| Crystal | Space group | Functional | Result |
|---|---|---|---|
| Na3SnSi3O9F | C2/m | r2SCAN shifted to the HSE06 gap | refractive index extrapolated to infinite wavelength 1.54; high-frequency dielectric constant 2.37; n at 589 nm 1.55; birefringence in the long-wavelength limit 0.007; refractive-index anisotropy at 589 nm 0.008; ν$_{d}$ 68 |
| MgNi$_{2}$AsO$_{6}$ | P1, no. 1 | r2SCAN+U shifted to the HSE06 gap | refractive index extrapolated to infinite wavelength 2.25; high-frequency dielectric constant 5.04; n at 589 nm 2.63; birefringence in the long-wavelength limit 0.413; refractive-index anisotropy at 589 nm 0.880; lowest photon energy with direct absorption coefficient α$_{dir}$ ≥ 1 μm⁻¹ 2.24 eV |